{"formula": "Rh2NbGe", "sg": "I4/mmm", "xc": "DFT (r2SCAN)", "L*": 77, "colour parameter a*": 1, "colour coordinate b*": -1, "C*": 2}
{"formula": "BaEu2PtO5", "sg": "P-4b2", "xc": "DFT (r2SCAN)", "L*": 45, "colour parameter a*": -1, "colour coordinate b*": 0.00, "C*": 1}